compound & space group & case & method & remark & result \\
\hline
Zr$_2$PtNi(010) slab & #38 & 5.1 Å thick & PBEsol & - & surface formation energy 2.02 J m⁻² \\
ScGaAl$_2$O$_6$ & #146 & - & PBEsol & doubtful & harmonic mean of the directional hole effective masses 1.121 m₀ \\